Compound & Symmetry & Case & Theory & Remark & Result \\
\hline
AlCl* and N(CH$_3$)$_2$* formation from Al(N(CH$_3$)$_2$)Cl* on the RuAl(110) surface terminated by aluminum and ruthenium & - & - & optB88-vdW//rev-vdW-DF2 & this method puts whole depositions too far uphill & surface reaction energy ΔE, each adsorbate in its own cell 0.33 eV \\
Ni2Al3 & P-3m1 & interstitial C, most stable site, C taken from CH4 with release of H2 & RPBE on rescaled r²SCAN geometries & not checked against measurements & solution energy without ZPE correction 4.13 eV; heat of solution with the ZPE correction calculated in r2SCAN 3.59 eV \\
diamond-cubic Ge & Fd-3m & S on Ge's site next to interstitial F, net spin 1 μB at charge 0 and 0 μB at charge -1 & HISS & one charge is never the lowest (negative U); it has rearranged away from the named sites; one vibration describes it poorly; such barriers missed their lab check, and real ones can be far lower & classical barrier for electron capture at charge state 0 (configuration-coordinate diagram) 0.07 eV \\
gaseous SiOF(OH) & - & name: fluoro(hydroxo)oxosilicon & binary-encounter-Bethe (BEB) theory on G0W0 levels//ωB97X-D3(BJ) & not checked against measurements & k$_{iz}$ (Maxwellian, T$_e$ = 2 eV) 6.4e-17 m³/s; k$_{iz}$ (Maxwellian, T$_e$ = 3 eV) 7.1e-16 m³/s; k$_{iz}$ (Maxwellian, T$_e$ = 5 eV) 5.9e-15 m³/s; k$_{iz}$ (Maxwellian, T$_e$ = 10 eV) 3.8e-14 m³/s \\
β-Si$_3$N$_4$(0001) with NH$_2$ and NH coverages of 6.0 and 6.0 nm⁻² & - & band of the less bonded N-H stretch of hydrogen-bonded NH2 bonded to Hf and Si (one mode per cell) at the reacting site before the step N-HfCl3* + NH3 → N-HfCl2(NH2)* + HCl (earlier: HfCl4 binds at N-H and loses Cl as HCl), 1.5 nm² surface cell & rev-vdW-DF2 & - & mean bond length ⟨r⟩ of the stretching bonds 1.027 Å \\
the reaction Ru(CH2CHCHCH2)(PhEt)* + O* → Ru(CH2CHCHCH)(PhEt)* + OH* on Ru(10-15) & - & PhEt: ethylbenzene & harmonic transition-state theory on RPBE//rev-vdW-DF2 & an adsorbate's ring lies on the surface, and has nearly left its metal; a lower path, on which other bonds change too, may exist; a much lower path may exist; further bonds break past the saddle & lg(k$_{rev}$/s⁻¹) at 300 °C, site-normalised, unit coverages -15.3 \\
p(2×1)-O/W(110) (0.5 ML, threefold hollow) & - & O atom (in ClMoO2; bonded to Mo, and to W of the surface; one of 2 alike) of the adsorbed product of the step MoO2Cl2 → MoO2Cl* + Cl*, surface coverage 0.88 nm⁻² & PBEsol ΔSCF on r²SCAN+rVV10 geometries & its lab check passed, but had no case like this; the product may have lower forms & binding energy of the O 1s photoemission line (zero at the Fermi level, calibrated using one measured line) 530.28 eV \\
α-alumina & No. 167 & Al interstitial, spin state with total moment 1 μB for defect charge 0 and 0 μB for defect charge -1, metastable form of the defect at charge -1 & HISS + one-dimensional multiphonon theory with HSE06 coupling & the carrier changes its orbital on the way; such values missed their lab check badly, and real capture can be far faster & σ$_n$(T = 300 K) for direct multiphonon capture of an electron at a defect of charge 0 8.5e-15 cm² \\
ordered Hf$_{0.5}$Zr$_{0.5}$O$_2$ & No. 7 & pair made of a La substitutional on Hf and a F substitutional on O, polar orthorhombic phase, Hf and Zr in alternate (001) planes, charge -1, spin 1/2, on the O site with 1 Hf and 2 Zr at a mean 2.11 Å, about C1 symmetry, nucleus: Zr with 6 O at 2.10 to 2.40 Å and 1 F at 2.16 Å, with the most spin & DD-PBE0 on HSE06 geometries & hardly checked against measurements for such a metal; much of the isotropic part may be the PAW potential's error; the isotropic part is numerically unsure by about 3 MHz; the orbital term is left out, and may be large; the isotropic part lacks core polarization & a$_{iso}$(⁹¹Zr) 68.3 MHz \\
monoclinic hafnium oxide & - & pair made of an interstitial H atom and a Ta substitutional on Hf, charge -1, spin 1/2, about C1 symmetry, nucleus: O with 2 Hf at 2.01 to 2.09 Å, 1 Ta at 2.09 Å and 1 H at 2.14 Å, 2.09 Å from the atom with the most spin & r²SCAN on HSE06 geometries & in a test radical the isotropic part was over 25% off the all-electron value & isotropic part of the ¹⁷O hyperfine tensor -1.71 MHz; anisotropic ¹⁷O hyperfine coupling constant b (A∥ = a + 2b) -3.70 MHz \\
Sn(NMe2)4 adsorbed on bare wurtzite ZnO(10-10) & - & coverage 0.75 per nm², intact & rev-vdW-DF2//r²SCAN+rVV10 & not checked against measurements & adsorption energy, defined as E(adsorbate/surface) − E(surface) − E(free adsorbate) -3.04 eV \\
wurtzite aluminum nitride & - & pair made of a Ca substitutional on Al and a Ca substitutional on Al, charge 0, spin 1, about C1 symmetry, nucleus: Ca with 5 N at 2.16 to 2.70 Å, part of the defect, 2.27 Å from the atom with the most spin & r²SCAN on HSE06 geometries & - & calcium-43 NQCC 3.36 MHz; net spin within the atom's Voronoi cell 0.050 electrons \\
amorphous GeS2 & - & reaction Ge-S + HCl → Ge-Cl + H-S of one molecule with one Ge-S bond, at one 2.27 Å bond picked as typical, with the attacked Ge bonded to 4 S, and the leaving S to 2 Ge at an angle of 82° to the bond, at the transition state & r²SCAN+rVV10 & a learned potential made the glass; a higher saddle may lie on the way & net atomic charge on the attacked Ge (Bader) 1.40 e; Bader charge q(S) of the leaving atom -0.37 e; Bader charge of the chlorine from the molecule -0.64 e; Bader charge on the transferred H atom 0.13 e \\
non-crystalline In-Zn oxide of metal composition In:Zn = 5:1 & - & O atom (bonded to 4 In; 3.11 Å from the defect) at an O vacancy holding two H (charge 0; as two H on metals; the missing O was bonded to 3 In; nearest metals In at 1.8 Å, In at 2.3 Å, In at 2.4 Å, In at 3.1 Å and In at 3.3 Å) & LAK on r²SCAN geometries & such values missed their lab check; a learned potential made the glass & ¹⁷O quadrupolar coupling constant C_Q -2.54 MHz \\
the reaction Hf(N(CH3)2)CpN* → Hf(N(CH3)2)(Cp)* + N* on Hf/N-terminated HfN(100) & - & - & harmonic transition-state theory on optB88-vdW//rev-vdW-DF2 & the same calculation in rev-vdW-DF2 missed its lab check on barriers & log10 of the forward rate constant in s⁻¹ at 200 °C -14.6; log10 of the forward rate constant in s⁻¹ at 300 °C -9.8; log10 of the forward rate constant in s⁻¹ at 400 °C -6.4; lg(k$_{rev}$/s⁻¹) at 300 °C, site-normalised, unit coverages 9.2 \\
gaseous CH3CO & - & name: acetyl radical & binary-encounter-Bethe (BEB) theory on G0W0 levels//ωB97X-D3(BJ) & not checked against measurements & E(σ$_{max}$) for electron-impact ionization 84 eV \\